DFT results

## CaWO4 (space group I41/a)
DFT (r2SCAN) results
total (electronic + ionic) dielectric constant ε_0 for screening of a point charge: 10.3